| Crystal | Space group | System | Method | Bader charge of one O atom 3.8 Å from the defect center [e] | Bader charge of one Zn atom 4.0 Å from the defect center [e] | Bader charge of one O atom 4.8 Å from the defect center [e] |
|---|---|---|---|---|---|---|
| monoclinic InGaZnO4 | P2/m, #10 | complex of a vacant indium site and nitrogen on the oxygen site (VIn–NO), ordered Ga and Zn rows, Q = +2, sites and coordination: In (6 × O at 2.15–2.21 Å) and O (1 × Ga at 1.94 Å + 3 × In at 2.21–2.23 Å) | r²SCAN | -1.30 | 1.31 | -1.30 |